Computed values

Compound, Space group, System, Functional, Result
orthorhombic Sn3PbO8, "Cmmm, no. 65", "neutral oxygen vacancy (site 3 of 3), 24-atom cell", PBE, mean outward relaxation of the nearest neighbours around the defect -0.118 Å; maximum host-atom displacement Δr_max 0.714 Å
In2GaAl2P5, Cm, -, PET-OMAD-S (machine-learned potential), average volume per atom 22.2 Å³/atom